Calculated properties

Cd₅S₃Se₂ in C2, no. 5, neutral Sᵢ, 30-atom supercell, elemental reference states; r2SCAN meta-GGA; formation enthalpy 1.51 eV
Fe₆Ga in R3̄m, no. 166; r2SCAN meta-GGA; enthalpy of formation -0.07 eV per atom
InS₃Sc in Cc, no. 9, Sb_S (next to 2 In and 1 Sc), 1-in-18 replacement; rVV10; energy of substitution 2.30 eV
MgPb₆S₆Se₂Zn in Imm2, no. 44; HSEsol; theoretical energy gap 0.60 eV